r2SCAN meta-GGA gives the (001) surface of Sc4NiGe8 [Pmm2] (no spin) a surface energy of 1.18 J/m².